Relaxed structures from a DFT study of an ordered monolayer of the thiol C11H22S (R-SH → RS* + H*, R = undec-10-enyl, H* on a surface anion) on bare rutile TiO2(110)

They can include metastable forms, forms that only their symmetry keeps from distorting, and reference structures, such as a clean host or a free molecule. Many lattices were held, and may come from another functional. Learned potentials proposed many of the starting structures, and made any amorphous part.

A slab (22 C, 48 H, 26 O, 2 S and 12 Ti atoms), relaxed in rev-vdW-DF2 with the first 18 atoms held:
110
Lattice="4.7614 3.4867 0 -3.8299 5.23 0 0 0 42" pbc="T T F"
H -3.136 5.734 1
H -0.756 7.477 1
H -0.01 4.998 1.433
H 2.371 6.741 1.433
O -1.346 6.812 1.391
O 1.035 8.555 1.391
O -1.915 2.615 2.001
O 0.466 4.358 2.001
Ti 0 0 3.27
Ti 2.381 1.743 3.27
O 0.441 1.895 3.27
Ti -0.725 3.487 3.27
O 2.821 3.639 3.27
O -1.89 5.078 3.27
Ti 1.656 5.23 3.27
O 0.491 6.821 3.27
O -1.915 2.615 4.538
O 0.466 4.358 4.538
O -3.802 5.21 5.313
O -1.427 6.951 5.301
O 0.043 2.447 6.549
O 2.431 4.195 6.546
Ti -2.626 6.077 6.485
Ti -1.896 2.595 6.56
O -1.46 4.496 6.588
O 0.932 6.246 6.582
Ti -0.308 7.775 6.582
Ti 0.487 4.339 6.696
O 0.002 0.016 7.855
O -1.423 6.972 7.871
O -1.873 2.571 8.563
O 0.514 4.312 8.58
Ti -3.804 5.225 9.643
Ti -0.74 3.416 9.922
O -1.911 5.05 9.934
Ti 1.741 5.243 9.946
O 0.548 6.841 9.91
O 0.464 1.855 9.992
O 2.875 3.609 10.024
Ti -1.402 6.944 9.992
O -1.897 2.616 11.107
O 0.448 4.4 11.191
H -0.049 4.999 11.839
H 0.859 7.828 12.338
S -1.287 6.681 12.363
H 3.385 3.604 13.048
C -0.012 7.818 13.022
H -0.07 2.586 13.151
S -0.64 3.271 14.172
H 1.088 6.477 14.314
C 0.429 7.359 14.416
H 1.588 4.149 14.569
H -2.73 5.308 14.668
H -0.46 7.018 14.979
C 0.901 3.493 15.132
H 1.378 2.507 15.247
C -3.634 4.973 15.212
H 4.288 4.109 15.272
H 0.092 5.071 16.374
C 0.596 4.095 16.499
H -2.52 3.697 16.564
C -3.255 4.523 16.623
H 2.564 4.944 16.806
H -0.117 3.441 17.037
H -1.802 6.086 16.981
H 0.612 7.589 17.123
C 1.862 4.274 17.34
H 2.377 3.299 17.433
H 0.393 1.242 17.534
C -2.693 5.655 17.481
C 1.58 4.828 18.736
H 1.07 5.806 18.65
H -1.562 4.412 18.845
C -2.311 5.225 18.897
H -1.214 2.176 19.079
H -0.884 6.811 19.221
H 0.868 4.156 19.257
H -3.198 4.791 19.399
C 2.837 4.982 19.59
H 3.352 4.005 19.66
C -1.756 6.369 19.743
H 1.32 1.946 19.809
H 2.071 6.499 20.93
C 2.556 5.507 20.997
H -0.607 5.117 21.081
C -1.33 5.953 21.15
H 0.156 7.493 21.325
H -0.229 2.808 21.386
H 1.821 4.842 21.492
H -2.2 5.561 21.711
H -0.46 1.137 21.917
C -0.956 2.125 21.87
C -0.687 7.103 21.933
H 2.431 2.712 22.035
C -1.234 2.609 23.292
H -1.708 3.607 23.273
H 0.321 5.722 23.332
C -0.169 6.704 23.283
H 0.765 3.356 23.69
H 2.791 5.422 23.771
H 0.517 1.657 24.123
C 0.039 2.657 24.146
H 3.101 3.192 24.398
C -0.244 7.442 24.393
H 0.167 7.093 25.343
C -0.212 3.05 25.569
H 1.071 4.735 25.68
H -0.927 2.422 26.119
C 0.355 4.085 26.193
H 0.13 4.325 27.234

A slab (22 C, 48 H, 26 O, 2 S and 12 Ti atoms), relaxed in rev-vdW-DF2 with the first 18 atoms held:
110
Lattice="-6.2106 3.4867 0 -4.7614 -3.4867 0 0 0 42" pbc="T T F"
H -10.278 0.504 1
H -7.898 2.247 1
H -7.152 -0.232 1.433
H -4.771 1.511 1.433
O -8.488 1.582 1.391
O -6.107 3.325 1.391
O -6.676 -0.872 2.001
O -4.296 0.872 2.001
Ti -2.381 -1.743 3.27
O -4.321 -1.591 3.27
O -9.032 -0.152 3.27
Ti -5.486 0 3.27
Ti 0 0 3.27
O -1.94 0.152 3.27
O -6.651 1.591 3.27
Ti -3.105 1.743 3.27
O -6.676 -0.872 4.538
O -4.296 0.872 4.538
O -8.569 1.722 5.302
O -6.187 3.469 5.311
Ti -9.777 0.848 6.476
O -4.713 -1.036 6.551
O -8.603 -0.734 6.583
O -2.338 0.706 6.554
Ti -4.289 0.871 6.561
O -6.211 1.018 6.577
Ti -7.461 2.543 6.595
Ti -6.649 -0.9 6.688
O -10.962 0.005 7.853
O -8.569 1.74 7.875
O -6.627 -0.897 8.575
O -4.27 0.84 8.564
Ti -10.953 0.004 9.642
O -9.042 -0.176 9.915
Ti -5.398 0.016 9.93
Ti -3.111 1.674 9.929
O -4.303 -1.639 10.015
O -1.871 0.157 9.965
O -6.607 1.62 9.974
Ti -8.547 1.697 10.005
O -4.26 0.855 11.097
O -6.699 -0.826 11.204
H -7.159 -0.188 11.833
S -8.394 1.569 12.381
H -4.583 -1.89 12.633
H -10.157 -0.093 12.552
C -3.787 -2.57 12.979
H -3.7 0.592 13.78
S -5.033 0.773 13.948
C -3.771 -2.648 14.503
H -0.786 -0.387 14.675
H -5.85 -2.134 14.763
H -9.268 0.055 14.816
H -3.388 -1.69 14.904
C -5.153 -2.928 15.094
H -6.906 -0.466 15.842
C -5.061 0.661 15.772
H -7.133 1.28 15.937
H -4.425 -0.179 16.087
H -4.634 1.583 16.205
C -6.485 0.456 16.283
C -5.125 -2.996 16.623
H -2.195 -0.634 16.859
H -2.406 1.113 16.946
H -5.898 3.164 16.944
H -4.673 -2.068 17.024
C -1.737 0.291 17.259
C -6.514 0.371 17.812
H -8.354 -0.755 18.001
H -5.857 -0.453 18.142
H -8.573 0.991 18.077
H -6.068 1.292 18.234
C -7.908 0.173 18.407
C -1.703 0.219 18.786
H -3.541 -0.901 19.006
H -1.031 -0.598 19.105
H -3.749 0.845 19.102
H -6.011 -2.34 19.187
C -3.082 0.021 19.414
C -7.893 0.103 19.936
H -9.947 0.719 20.244
H -4.961 2.462 20.167
H -7.226 -0.719 20.255
H -7.434 1.027 20.338
C -9.272 -0.095 20.566
C -3.058 -0.057 20.939
H -4.922 -1.155 21.186
H -5.093 0.595 21.166
H -2.403 -0.883 21.265
H -2.596 0.864 21.345
C -4.451 -0.221 21.549
C -9.242 -0.16 22.095
H -6.222 2.062 22.333
H -5.123 -3.18 22.413
H -8.517 -0.933 22.416
H -8.858 0.797 22.501
C -5.841 3.025 22.721
C -4.463 -0.191 23.053
H -6.3 -1.207 23.406
H -3.608 0.303 23.533
C -5.431 -0.69 23.826
C -5.8 2.959 24.256
H -7.453 1.515 24.465
H -5 2.253 24.55
H -10.293 0.461 24.667
C -7.102 2.491 24.831
H -5.395 -0.601 24.914
C -1.642 -0.33 25.714
H -2.585 -0.738 26.084
H -1.333 0.642 26.109

A slab (22 C, 48 H, 26 O, 2 S and 12 Ti atoms), relaxed in rev-vdW-DF2 with the first 18 atoms held:
110
Lattice="4.7614 3.4867 0 -3.8299 5.23 0 0 0 42" pbc="T T F"
H -3.136 5.734 1
H -0.756 7.477 1
H -0.01 4.998 1.433
H 2.371 6.741 1.433
O -1.346 6.812 1.391
O 1.035 8.555 1.391
O -1.915 2.615 2.001
O 0.466 4.358 2.001
Ti 0 0 3.27
Ti 2.381 1.743 3.27
O 0.441 1.895 3.27
Ti -0.725 3.487 3.27
O 2.821 3.639 3.27
O -1.89 5.078 3.27
Ti 1.656 5.23 3.27
O 0.491 6.821 3.27
O -1.915 2.615 4.538
O 0.466 4.358 4.538
O -3.806 5.216 5.329
O -1.43 6.966 5.328
Ti -1.906 2.611 6.519
Ti 0.487 4.337 6.508
O 0.03 2.444 6.562
O 2.431 4.202 6.563
O -1.449 4.507 6.571
Ti -2.617 6.092 6.565
O 0.911 6.235 6.572
Ti -0.237 7.836 6.568
O -3.806 5.211 7.905
O -1.44 6.977 7.9
O -1.93 2.647 8.551
O 0.506 4.304 8.553
Ti 2.349 1.79 9.839
Ti -0.708 3.477 9.779
Ti -3.775 5.157 9.843
Ti 1.672 5.215 9.775
O 0.429 1.887 9.922
O 2.832 3.656 9.91
O -1.851 5.061 9.924
O 0.511 6.787 9.932
O -1.842 2.522 11.158
O 0.425 4.412 11.153
H -1.37 1.874 11.737
H -0.042 5.033 11.762
S 0.018 0.117 12.406
S -1.39 6.925 12.356
H 1.601 3.886 12.849
H 2.097 6.776 12.768
C 1.601 2.945 13.41
H 0.555 2.611 13.524
C 1.616 7.468 13.464
H 0.729 6.966 13.882
H -1.336 4.944 14.201
H 3.276 3.589 14.57
C -2.192 4.366 14.591
C 2.286 3.143 14.754
H -1.776 3.411 14.975
H 1.202 4.986 15.157
H 2.458 2.174 15.252
H 0.581 0.851 15.381
C 1.504 4.066 15.696
C -2.856 5.112 15.745
H 0.563 3.576 16.014
H 1.023 8.024 16.086
H 3.239 5.001 16.576
H -1.023 5.888 16.612
C 2.35 4.435 16.917
C -1.934 5.351 16.939
H -1.581 4.377 17.33
H 2.747 3.505 17.37
H 0.818 1.856 17.65
H 1.235 6.179 17.567
C 1.628 5.237 17.998
C 1.212 0.904 18.059
H 0.744 4.672 18.349
H 0.325 0.34 18.407
H -1.356 2.662 18.834
H -0.836 7.024 18.901
C 2.538 5.555 19.186
C -1.709 6.436 19.247
H 2.964 4.609 19.575
H -1.294 5.488 19.641
H 1.408 7.241 19.945
H 0.977 2.893 19.977
C 1.846 6.298 20.327
C 1.417 1.957 20.375
H 0.562 1.353 20.737
H 0.992 5.694 20.691
H -1.144 3.756 21.139
H 3.163 2.939 21.195
C 2.339 2.287 21.547
C -1.979 3.121 21.494
H -1.514 2.184 21.853
H -1.007 6.59 21.909
H 1.113 3.875 22.345
H -3.172 4.732 22.302
C 1.618 2.963 22.722
C -2.681 3.811 22.675
H 0.82 2.3 23.104
H 1.274 6.648 23.062
H 3.315 4.081 23.605
H -0.979 4.921 23.558
C 2.548 3.329 23.839
C -1.738 4.16 23.786
C -1.741 3.596 24.997
C 2.522 2.793 25.062
H 1.777 2.039 25.336
H 2.286 6.317 25.265
H 3.242 3.087 25.829
H -1.01 3.876 25.758

A slab (22 C, 50 H, 39 O, 2 S and 18 Ti atoms), relaxed in rev-vdW-DF2 with the first 27 atoms held:
131
Lattice="-8.5913 1.7433 0 1.4492 -6.9734 0 0 0 42" pbc="T T F"
H -6.449 -4.726 1
H -4.068 -2.983 1
H -1.687 -1.239 1
H -3.322 -5.462 1.433
H -0.941 -3.719 1.433
O -4.658 -3.648 1.391
O -2.277 -1.905 1.391
H -7.152 -0.232 1.433
O -8.488 1.582 1.391
O -0.466 -4.358 2.001
O -6.676 -0.872 2.001
O -4.296 0.872 2.001
O -5.202 -5.382 3.27
Ti -1.656 -5.23 3.27
O -2.821 -3.639 3.27
Ti -4.761 -3.487 3.27
Ti 0.725 -3.487 3.27
O -6.701 -3.335 3.27
O -0.441 -1.895 3.27
Ti -2.381 -1.743 3.27
O -4.321 -1.591 3.27
Ti -5.486 0 3.27
Ti 0 0 3.27
O -1.94 0.152 3.27
O -0.466 -4.358 4.538
O -6.676 -0.872 4.538
O -4.296 0.872 4.538
O -4.746 -3.495 5.29
O -2.343 -1.73 5.306
O 0 -0.022 5.31
Ti -3.508 -2.589 6.444
Ti -5.989 -4.41 6.479
O -2.394 -4.214 6.541
O -0.89 -6.254 6.573
Ti -0.449 -4.349 6.593
O -7.106 -2.774 6.555
O -0.011 -2.472 6.565
O -4.726 -1.031 6.557
Ti -6.66 -0.88 6.603
Ti -4.28 0.867 6.581
O -6.216 1.014 6.556
Ti -1.172 -0.864 6.731
O -4.737 -3.497 7.809
O -7.101 -5.23 7.882
O -2.377 -1.771 7.88
O -2.825 -6.087 8.548
O -0.472 -4.327 8.572
O -6.697 -0.879 8.559
Ti -4.738 -3.492 9.577
Ti -1.65 -5.219 9.761
O -4.348 -1.625 9.843
O -5.139 -5.366 9.889
O -6.653 -3.334 9.935
Ti -2.389 -1.721 9.942
Ti -5.522 -0.023 9.922
O -1.918 0.158 9.894
O -2.829 -3.647 9.955
O -0.428 -1.876 10.041
Ti -7.8 -1.69 9.96
Ti -7.101 -5.214 10.058
O -6.638 -0.881 11.108
O -0.441 -4.415 11.187
O -4.237 0.812 11.159
H -3.746 0.12 11.729
H -0.034 -5.037 11.849
H -3.997 -3.578 12.074
S -2.696 -1.541 12.319
S -6.947 -4.804 12.4
H 0.037 -1.966 12.698
C -3.975 -2.751 12.808
H -4.957 -2.248 12.799
C 0.209 -1.121 13.38
H -2.67 -5.124 13.475
H -6.217 0.47 13.511
H -1.559 -3.797 13.843
H -7.12 -1.753 14.099
H -0.653 -1.066 14.064
C -2.474 -4.31 14.198
C -3.656 -3.34 14.182
C -7.1 0.412 14.174
H -4.56 -3.87 14.53
H -3.476 -2.518 14.898
C -7.158 -0.954 14.866
H -2.848 0.195 14.906
H -6.993 1.21 14.932
H -0.186 -5.544 15.263
H 0.453 -2.805 15.371
H -5.062 -1.074 15.4
C -1.141 -5.974 15.625
C -2.236 -4.906 15.587
H -6.15 -3.331 15.817
C -6.049 -1.174 15.891
H -3.181 -5.35 15.959
H -1.987 -4.093 16.298
H -1.667 -1.518 16.311
C -6.155 -2.532 16.583
H -6.088 -0.369 16.653
H -0.385 -0.364 16.709
C -1.369 -0.743 17.047
C -2.392 0.394 17.017
H -4.06 -2.714 17.11
H -7.135 -2.61 17.09
H -3.366 0.014 17.387
H -5.144 -4.95 17.501
H -0.469 -3.228 17.589
C -5.049 -2.793 17.602
H -0.635 -5.79 17.73
H -7.787 -0.422 18.211
C -5.174 -4.157 18.275
C -0.208 -2.551 18.428
H -5.069 -2 18.376
C -1.223 -1.399 18.423
H -2.208 -1.788 18.743
H -3.089 -4.334 18.831
H -6.167 -4.235 18.76
H -0.93 -0.641 19.173
H -5.498 0.392 19.193
C -4.083 -4.418 19.31
C -0.193 -3.352 19.695
C -4.205 -5.803 19.963
H -1.167 -3.727 20.037
H -4.122 -3.635 20.091
H -6.701 -1.568 20.121
H -3.462 -0.515 20.207
H -6.689 1.047 20.338
C -7.697 -1.914 20.41
C -3.238 -6.001 21.09
C -3.658 0.121 21.075
H 0.827 -4.264 21.316
H -2.969 0.031 21.917
H -3.402 -5.373 21.975

A slab (22 C, 50 H, 39 O, 2 S and 18 Ti atoms), relaxed in rev-vdW-DF2 with the first 27 atoms held:
131
Lattice="7.142 5.2301 0 -3.8299 5.23 0 0 0 42" pbc="T T F"
H -3.136 5.734 1
H -0.756 7.477 1
H 1.625 9.221 1
H -0.01 4.998 1.433
H 2.371 6.741 1.433
O -1.346 6.812 1.391
H 4.751 8.485 1.433
O 1.035 8.555 1.391
O 3.415 10.299 1.391
O -1.915 2.615 2.001
O 0.466 4.358 2.001
O 2.846 6.102 2.001
Ti 0 0 3.27
Ti 2.381 1.743 3.27
O 0.441 1.895 3.27
Ti -0.725 3.487 3.27
Ti 4.761 3.487 3.27
O 2.821 3.639 3.27
O -1.89 5.078 3.27
Ti 1.656 5.23 3.27
O 5.202 5.382 3.27
O 0.491 6.821 3.27
Ti 4.037 6.973 3.27
O 2.871 8.565 3.27
O -1.915 2.615 4.538
O 0.466 4.358 4.538
O 2.846 6.102 4.538
O -1.438 6.965 5.299
O 0.966 8.727 5.313
O 3.313 10.443 5.321
Ti -0.223 7.855 6.425
Ti -2.671 6.068 6.516
O 0.045 2.458 6.564
O 2.422 4.193 6.561
Ti 0.474 4.358 6.623
O -1.463 4.513 6.558
O 4.796 5.935 6.574
Ti 2.858 6.094 6.616
O 0.917 6.254 6.553
O 3.289 7.991 6.569
Ti 2.167 9.604 6.638
Ti -1.907 2.612 6.681
O -1.415 6.963 7.826
O -3.81 5.236 7.881
O 0.941 8.69 7.892
O -1.926 2.63 8.561
O 0.465 4.374 8.555
O 2.85 6.101 8.56
Ti -1.446 6.972 9.605
Ti 0.958 8.671 9.76
O 0.489 1.922 9.87
Ti -0.669 3.553 9.915
O 2.836 3.589 9.949
O 5.199 5.343 9.945
Ti 3.976 6.923 9.904
Ti -0.008 0.034 9.978
O -1.896 5.105 9.976
Ti 1.67 5.205 10.028
O 0.465 6.81 9.962
O 2.874 8.573 9.994
O 0.465 4.333 11.124
O 2.879 6.079 11.116
O -1.872 2.572 11.177
H -1.365 1.93 11.774
H -1.587 6.143 12.156
S -0.103 0.352 12.357
S 4.436 3.311 12.507
H 1.264 2.31 12.734
C 1.431 1.224 12.841
H 4.547 4.64 12.751
H 2.929 7.916 12.772
H 1.555 5.877 13.384
C 2.076 7.977 13.461
H -2.126 3.95 13.814
H -0.48 4.573 13.961
C 1.811 6.641 14.14
H 2.288 8.766 14.199
C -2.022 6.068 14.268
H 3.903 6.083 14.26
C -1.492 4.638 14.404
H -1.262 6.784 14.633
H 0.944 6.731 14.819
H 0.924 0.967 14.916
C 3.034 6.187 14.94
H 2.512 4.09 14.953
H -1.175 2.084 15.452
C 2.792 4.874 15.683
H 3.315 6.976 15.666
H 0.312 2.976 15.809
H 4.863 4.258 15.823
C -1.467 4.191 15.865
C -0.748 2.868 16.108
H -2.508 4.12 16.236
H 1.919 4.995 16.356
C 3.997 4.405 16.499
H -0.987 4.977 16.482
H -0.389 7.546 16.576
H 4.301 5.206 17.201
H 6.8 5.567 17.223
C 3.736 3.118 17.28
H 1.978 7.751 17.428
H 1.058 1.351 17.589
C -0.82 2.418 17.568
H 5.264 7.472 17.847
C 0.002 1.169 17.868
H 2.868 3.265 17.951
C 1.107 7.882 18.101
H -0.476 3.245 18.22
H 0.469 5.815 18.162
H 2.903 5.916 18.752
H 1.39 8.677 18.818
C 0.86 6.579 18.862
H 3.773 9.142 18.922
C -0.06 0.731 19.331
H -1.979 4.931 19.335
C 2.127 6.032 19.536
H 1.414 3.942 19.606
C -3.03 4.719 19.602
H 6.03 5.758 19.617
H 0.07 6.734 19.622
H 0.276 1.558 19.985
C 1.913 4.712 20.212
H 2.527 6.766 20.259
C -3.101 4.237 21.018
H 3.034 9.242 21.399
H -1.032 4.308 21.485
C 2.272 4.411 21.464
C -2.048 4.084 21.826
H 2.087 3.423 21.892
H 2.762 5.148 22.107
H -2.157 3.734 22.855

A slab (22 C, 50 H, 39 O, 2 S and 18 Ti atoms), relaxed in rev-vdW-DF2 with the first 27 atoms held:
131
Lattice="-8.5913 1.7433 0 1.4492 -6.9734 0 0 0 42" pbc="T T F"
H -6.449 -4.726 1
H -4.068 -2.983 1
H -1.687 -1.239 1
H -3.322 -5.462 1.433
H -0.941 -3.719 1.433
O -4.658 -3.648 1.391
O -2.277 -1.905 1.391
H -7.152 -0.232 1.433
O -8.488 1.582 1.391
O -0.466 -4.358 2.001
O -6.676 -0.872 2.001
O -4.296 0.872 2.001
O -5.202 -5.382 3.27
Ti -1.656 -5.23 3.27
O -2.821 -3.639 3.27
Ti -4.761 -3.487 3.27
Ti 0.725 -3.487 3.27
O -6.701 -3.335 3.27
O -0.441 -1.895 3.27
Ti -2.381 -1.743 3.27
O -4.321 -1.591 3.27
Ti -5.486 0 3.27
Ti 0 0 3.27
O -1.94 0.152 3.27
O -0.466 -4.358 4.538
O -6.676 -0.872 4.538
O -4.296 0.872 4.538
O -7.117 -5.234 5.319
O -4.757 -3.512 5.303
O -2.346 -1.743 5.299
Ti -3.548 -2.631 6.382
O -0.891 -6.265 6.567
Ti -5.987 -4.412 6.605
O -2.402 -4.211 6.57
O -7.096 -2.775 6.569
O -0.01 -2.465 6.57
O -4.718 -1.041 6.551
Ti -6.658 -0.892 6.617
Ti -1.121 -0.826 6.588
Ti -4.279 0.856 6.617
O -6.218 1.018 6.587
Ti -0.457 -4.349 6.691
O -2.371 -1.763 7.845
O -4.743 -3.464 7.86
O -8.575 1.732 7.872
O -0.453 -4.336 8.577
O -6.666 -0.905 8.576
O -4.268 0.85 8.556
Ti -2.364 -1.736 9.633
Ti -4.74 -3.502 9.65
O -5.163 -5.351 9.944
Ti -1.705 -5.283 9.906
O -2.812 -3.623 9.946
Ti -7.776 -1.705 9.941
O -1.934 0.115 9.942
O -6.654 -3.359 10.032
O -4.265 -1.625 9.997
Ti -5.47 -0.004 10.025
O -0.471 -1.902 10.065
Ti -8.569 1.722 10.206
O -2.823 -6.085 11.114
O -6.664 -0.875 11.128
O -0.44 -4.412 11.209
H -0.058 -5.011 11.899
H -3.217 -3.157 12.236
H -4.998 -2.864 12.378
S -7.119 -5.022 12.514
H -0.296 -2.197 12.631
H -3.942 -0.506 12.565
C -4.039 -2.912 12.927
C -0.196 -1.405 13.388
H -4.377 -4.926 13.492
S -3.744 -1.266 13.672
H -6.684 -0.004 13.755
H -1.153 -1.32 13.925
H -1.991 -4.39 14.035
C -4.109 -3.985 14.003
C -7.623 0.061 14.332
H 0.702 -3.837 14.422
H -4.936 -3.764 14.702
C -2.805 -4.204 14.766
H -7.512 0.904 15.039
C -7.81 -1.239 15.124
H -4.786 0.724 15.174
H -2.518 -3.289 15.32
H -0.847 -5.99 15.506
H -5.705 -1.452 15.509
C -2.909 -5.392 15.722
H -0.175 -2.95 15.681
H -6.816 -3.638 16.146
C -6.645 -1.48 16.087
C -1.574 -5.817 16.326
H -3.632 -5.158 16.527
H -3.575 -0.913 16.563
H -6.582 -0.635 16.803
H -1.154 -4.99 16.929
C -6.718 -2.795 16.861
H -1.053 -0.665 16.867
H -4.583 -3.034 17.13
C -3.122 -0.112 17.175
H -7.631 -2.821 17.482
C -1.771 -0.584 17.709
C -5.498 -3.024 17.754
H -2.201 -2.708 17.754
H -5.75 -5.169 17.892
H -3.815 0.056 18.023
H 0.251 -2.385 18.188
H -5.383 -2.161 18.44
C -1.835 -1.923 18.445
H -1.356 0.184 18.388
C -5.575 -4.312 18.572
H -3.447 -4.686 18.753
C -0.478 -2.342 19.023
H -0.976 -4.496 19.185
H -6.459 -4.264 19.237
H -2.577 -1.861 19.26
C -4.328 -4.584 19.413
C -0.499 -3.666 19.725
H -0.11 -1.564 19.714
H -6.144 0.254 19.655
H -4.119 -3.715 20.064
C -5.906 1.131 20.283
H -4.439 -1.199 20.612
C 0.01 -3.903 20.938
H -6.77 1.273 20.964
C -4.679 0.85 21.098
C -4.062 -0.333 21.165
H -0.034 -4.896 21.391
H 0.493 -3.112 21.52
H -2.827 -5.275 21.666
H -3.171 -0.488 21.779

A slab (11 C, 26 H, 26 O, 1 S and 12 Ti atoms), relaxed in rev-vdW-DF2 with the first 18 atoms held:
76
Lattice="-6.2106 3.4867 0 -4.7614 -3.4867 0 0 0 42" pbc="T T F"
H -10.278 0.504 1
H -7.898 2.247 1
H -7.152 -0.232 1.433
H -4.771 1.511 1.433
O -8.488 1.582 1.391
O -6.107 3.325 1.391
O -6.676 -0.872 2.001
O -4.296 0.872 2.001
Ti -2.381 -1.743 3.27
O -4.321 -1.591 3.27
O -9.032 -0.152 3.27
Ti -5.486 0 3.27
Ti 0 0 3.27
O -1.94 0.152 3.27
O -6.651 1.591 3.27
Ti -3.105 1.743 3.27
O -6.676 -0.872 4.538
O -4.296 0.872 4.538
O -8.564 1.718 5.312
O -6.185 3.461 5.303
O -4.714 -1.044 6.545
O -2.327 0.704 6.547
Ti -7.393 2.583 6.474
Ti -6.666 -0.88 6.568
O -8.588 -0.728 6.587
Ti -9.838 0.796 6.594
O -6.22 1.007 6.589
Ti -4.265 0.836 6.686
O -2.376 -1.728 7.852
O -10.944 -0.006 7.882
O -6.622 -0.913 8.56
O -4.238 0.821 8.569
Ti -8.574 1.73 9.639
Ti -7.775 -1.724 9.921
O -8.975 -0.134 9.92
Ti -5.481 -0.074 9.943
O -6.663 1.559 9.928
O -4.244 -1.603 10.015
O -1.91 0.099 10.017
Ti -6.186 3.43 9.998
O -6.647 -0.886 11.1
O -4.315 0.935 11.179
H -4.761 1.638 11.779
H -2.845 -0.658 12.333
S -5.84 3.243 12.373
H -7.211 1.281 12.775
C -7.149 2.288 13.228
C -2.307 -0.524 13.287
H -5.056 -0.799 13.427
H -2.187 0.568 13.407
H -6.75 2.154 14.247
H -3.168 -2.195 14.354
C -3.159 -1.092 14.423
C -4.601 -0.584 14.413
H -4.605 0.519 14.524
H -7.382 -0.864 14.588
H -5.472 -2.317 15.365
H -2.685 -0.844 15.393
C -5.453 -1.219 15.513
C -6.886 -0.688 15.564
H -6.861 0.411 15.695
H -4.882 2.583 15.765
H -4.968 -1.063 16.497
H -2.993 1.085 16.557
C -7.724 -1.303 16.685
C -9.152 -0.763 16.748
H -9.134 0.328 16.928
H -7.208 2.432 16.927
H -7.222 -1.124 17.655
H -5.222 0.952 17.654
C -5.233 2.045 17.839
C -6.652 2.526 17.871
H -4.764 2.203 18.827
C -1.058 -0.429 18.929
H -2.096 -0.091 18.879
H -0.544 -0.312 19.887

A slab (11 C, 26 H, 26 O, 1 S and 12 Ti atoms), relaxed in rev-vdW-DF2 with the first 18 atoms held:
76
Lattice="4.7614 3.4867 0 -3.8299 5.23 0 0 0 42" pbc="T T F"
H -3.136 5.734 1
H -0.756 7.477 1
H -0.01 4.998 1.433
H 2.371 6.741 1.433
O -1.346 6.812 1.391
O 1.035 8.555 1.391
O -1.915 2.615 2.001
O 0.466 4.358 2.001
Ti 0 0 3.27
Ti 2.381 1.743 3.27
O 0.441 1.895 3.27
Ti -0.725 3.487 3.27
O 2.821 3.639 3.27
O -1.89 5.078 3.27
Ti 1.656 5.23 3.27
O 0.491 6.821 3.27
O -1.915 2.615 4.538
O 0.466 4.358 4.538
O -3.802 5.208 5.315
O -1.428 6.949 5.304
O 0.044 2.446 6.546
O 2.43 4.192 6.543
Ti -2.628 6.071 6.485
Ti -1.893 2.59 6.561
O -1.461 4.495 6.589
O 0.932 6.247 6.583
Ti -0.31 7.769 6.586
Ti 0.485 4.337 6.691
O -0.003 0.018 7.859
O -1.423 6.97 7.878
O -1.869 2.567 8.556
O 0.515 4.312 8.573
Ti -3.808 5.221 9.646
Ti -0.741 3.414 9.947
O -1.915 5.054 9.938
Ti 1.728 5.249 9.911
O 0.547 6.841 9.901
O 0.461 1.856 9.997
O 2.868 3.603 10.044
Ti -1.417 6.949 9.999
O -1.912 2.619 11.094
O 0.442 4.408 11.182
H -0.049 5.07 11.792
H 0.618 8.148 12.34
S -1.262 6.599 12.378
H 2.306 4.268 12.759
C -0.151 7.87 13.089
H -0.186 1.747 13.369
C 2.911 3.861 13.583
H -2.236 3.126 13.705
H 0.39 7.381 13.916
C -0.931 1.464 14.136
H 2.198 3.539 14.364
H -0.099 4.155 14.444
C -1.704 2.705 14.579
H -0.358 1.066 14.995
H -2.102 5.495 14.966
C -0.813 3.779 15.203
H 2.285 5.891 15.314
C -1.598 4.952 15.787
H -0.197 3.323 16.001
H 0.107 6.277 15.953
H 1.891 2.461 16.269
H -2.4 4.56 16.444
C -0.731 5.924 16.585
C 2.327 1.901 17.116
H 4.059 3.194 17.355
H -0.258 5.385 17.428
H 1.472 1.554 17.729
H -1.089 2.089 17.673
C 3.194 2.853 17.953
C 2.777 5.317 18.246
C 2.437 4.043 18.461
H 2.18 6.147 18.631
H -0.225 7.514 18.811
H 1.53 3.821 19.04

A slab (11 C, 26 H, 26 O, 1 S and 12 Ti atoms), relaxed in rev-vdW-DF2 with the first 18 atoms held:
76
Lattice="-6.2106 3.4867 0 -4.7614 -3.4867 0 0 0 42" pbc="T T F"
H -10.278 0.504 1
H -7.898 2.247 1
H -7.152 -0.232 1.433
H -4.771 1.511 1.433
O -8.488 1.582 1.391
O -6.107 3.325 1.391
O -6.676 -0.872 2.001
O -4.296 0.872 2.001
Ti -2.381 -1.743 3.27
O -4.321 -1.591 3.27
O -9.032 -0.152 3.27
Ti -5.486 0 3.27
Ti 0 0 3.27
O -1.94 0.152 3.27
O -6.651 1.591 3.27
Ti -3.105 1.743 3.27
O -6.676 -0.872 4.538
O -4.296 0.872 4.538
O -8.567 1.727 5.324
O -6.186 3.471 5.317
Ti -9.773 0.861 6.505
Ti -7.371 2.619 6.506
O -4.711 -1.049 6.565
O -8.607 -0.719 6.59
O -2.33 0.694 6.565
O -6.23 1.022 6.589
Ti -6.663 -0.878 6.688
Ti -4.279 0.861 6.7
O -8.58 1.743 7.861
O -6.195 3.478 7.899
O -6.648 -0.896 8.571
O -4.275 0.846 8.569
Ti -8.566 1.732 9.655
Ti -10.948 0.011 9.784
O -4.266 -1.624 10.015
O -9.012 -0.122 9.969
Ti -5.486 -0.017 10.024
O -1.919 0.099 10.006
O -6.676 1.59 9.981
Ti -3.084 1.726 10.039
O -6.659 -0.889 11.149
O -4.308 0.89 11.145
H -5.453 2.01 12.269
H -3.489 -0.922 12.446
S -6.186 3.151 12.45
H -8.674 0.375 12.872
C -9.646 0.59 13.349
C -3.725 -1.4 13.411
H -2.625 1.157 13.517
H -4.805 -1.221 13.569
H -1.857 -1.051 14.437
H -9.625 0.16 14.364
C -2.913 -0.738 14.527
C -2.973 0.79 14.502
H -4.027 1.121 14.596
H -6.615 -0.136 14.661
H -5.842 -2.401 15.506
H -3.264 -1.115 15.508
C -6.893 -2.065 15.614
C -6.936 -0.536 15.644
H -7.982 -0.203 15.783
H -5.714 2.031 15.895
H -5.028 -0.246 16.637
H -2.47 1.032 16.595
C -6.08 0.073 16.756
C -6.155 1.6 16.813
H -7.215 1.913 16.815
H -6.411 -0.34 17.73
H -4.381 1.95 18.038
C -5.46 2.189 18.049
H -5.245 -2.953 18.09
C -10.419 0.183 18.186
C -9.453 1.076 18.415
H -3.459 -1.345 18.521
H -8.41 0.768 18.526
H -5.881 1.69 18.945
